First-principles data

compound, space group, case, method, remark, result
tetragonal AgIn₃P₂Se₂, "P4̄m2, no. 115", "Si substituting for P (Si_P), 1 in 8", r²SCAN, -, lattice parameter along the a axis 4.194 angstrom; c 12.27 angstrom; average of the 4 shortest interatomic distances from the doping site 2.555 angstrom; per-atom volume change ΔV/V_0 0.282 %
orthorhombic Ca₃Zn₉In₂Ga, "Fmm2, no. 42", -, optB88-vdW, doubtful: it includes the strain energy of another functional's geometry, mixing energy relative to CaZn₃Ga and CaZn₃In in the I4mm structure 1.779 meV atom⁻¹
orthorhombic TaRhP, "Pnma, no. 62", "As substituting for P (As_P), 1 in 8", r²SCAN, -, density of electronic states g(E) within roughly 0.4 eV on either side of the Fermi level 0.508 states/eV per atom
tetragonal Co₄Pt₅Ni(110) surface, "P4/mmm, no. 123", 7.5 Å film, GAM, -, E_vac − E_F 4.8 eV
Pt2B, Fddd, "(010) surface, 10.7 Å film", rVV10, -, E_vac − E_F 5.5 eV
VNi12Sb3, P4/mmm, -, N12, -, density of electronic states g(E) within roughly 0.4 eV on either side of the Fermi level 0.849 states/eV per atom
orthorhombic ScInZnSe₃, "Cmcm, no. 63", -, HSE, -, calculated band gap 1.8 eV
tetragonal TiNb(110) surface, "P4/mmm, no. 123", 12.1 Å film, r2SCAN+SOC, -, E_surf 2.1 J/m^2
tetragonal Lu₂VBiO₈, "I4̄, no. 82", -, r²SCAN, -, formation energy per atom -2.7 eV per atom
monoclinic Zr₃C₂O(010) surface, "C2/m, no. 12", 4.9 Å film, r²SCAN, -, density of electronic states g(E) within roughly 0.2 eV on either side of the Fermi level 0.284 states/eV per atom
TiMo5Pt2, P-4m2, "W substituting for Ti, 1 in 4", HSEsol, -, density of electronic states g(E) within roughly 0.4 eV on either side of the Fermi level 0.758 states/eV per atom
trigonal YGaN₂(112̄0) surface, "P3m1, no. 156", 3.5 Å film, rVV10, -, ionisation energy 3.9 eV
Hf2Nb3MoN6, Amm2, -, GGA-PBEsol, -, density of electronic states g(E) within roughly 0.4 eV on either side of the Fermi level 0.356 states/eV per atom
rhombohedral Sr₄PbO₆, "R3̄c, no. 167", -, r²SCAN, doubtful: two programs disagree under PBEsol, directionally averaged hole effective mass (harmonic mean) 2.374 mₑ
trigonal Pt₂AgS₃, "P3̄m1, no. 164", -, TPSS, -, calculated band gap 0.3 eV
GaAl2BAs4, R3m, "neutral Al vacancy (site 1 of 2), 32-atom cell", DFT-LDA, doubtful, cell spin magnetic moment 1.018 μB
tetragonal Ba₃Pd₄Zn₄, "I4̄2m, no. 121", "In substituting for Zn (In_Zn), 1 in 12", r²SCAN, -, lattice parameter along the a axis 8.044 angstrom; c 8.044 angstrom; average of the 4 shortest interatomic distances from the doping site 2.733 angstrom; per-atom volume change ΔV/V_0 1.287 %
hexagonal PtTe, "P6₃/mmc, no. 194", "Sb substituting for Pt (Sb_Pt), 1 in 16", r²SCAN, -, density of electronic states g(E) within roughly 0.4 eV on either side of the Fermi level 0.491 states/eV per atom
rhombohedral Ca₂LuSbO₆(112̄0) surface, "R3̄, no. 148", 8.6 Å film, r2SCAN+D4, doubtful: it includes the strain energy of another functional's geometry, E_surf 1.5 J/m^2
Ca3Al2O6, I4/mmm, "S substituting for O (next to 1 Al), 1 in 30", GGA-PBEsol, -, calculated max. energy gap near E_F 2.581 eV; calculated HOMO-LUMO gap 2.581 eV
orthorhombic SnPb₂TeO₄Br₂, "Amm2, no. 38", -, HSE, -, average volume per atom 20 Å^3/atom
Ba2MgSn6, P-3m1, "(10-10) surface, 18.0 Å film", HISS, doubtful, density of electronic states g(E) within roughly 0.2 eV on either side of the Fermi level 0.224 states/eV per atom
monoclinic Sr₃NiAg, "C2/m, no. 12", -, r²SCAN, -, calculated band gap 0.0 eV
orthorhombic InAl₃AsSb₃, "Amm2, no. 38", "neutral Al vacancy (V_Al) (next to 1 As and 3 Sb), 32-atom cell", HSE, -, calculated max. energy gap near E_F 0.566 eV; calculated HOMO-LUMO gap 0.000 eV